Calculated properties

Formula  Symmetry  Case  Theory  Remark  Conduction band minimum below the vacuum level [eV]  experimental value
trigonal GaAlNP(11-20) surface  P3m1  5.2 Å thick film  MS2  -  3.94  -
trigonal MgCd2ZnS4(11-20) surface  P3m1  6.0 Å thick film  DFT-PBEsol  -  3.73  -
HfS2  -  sheet  DFT-PBE  -  5.11  -
wurtzite indium phosphide(10-10) surface  -  14.5 Å thick film  DFT-PBEsol  -  4.38  InP (zincblende, F-43m): electron affinity = 4.35 eV (300 K)
MoSSe  P-3m1  sheet, 3 layers  DFT-PBEsol  doubtful  3.87  -
BP (boron phosphide)  -  two-dimensional crystal  DFT (LDA)  -  4.46  -
SnPtSe4  -  two-dimensional crystal  DFT-HSE06  doubtful: this k-mesh is coarse for a metal  4.49  -
rutile (titanium dioxide)  -  (100) face, 11.5 Å thick film  DFT-PBEsol  -  5.59  TiO2 (rutile, P42/mnm): electron affinity = 3.9 eV (approximate)